First-principles data

formula; symmetry; theory; remark; hole effective mass m_h* harmonically averaged over directions [m₀]
Cu2InO4Sc; C2/m; DFT (LDA); doubtful; 3.368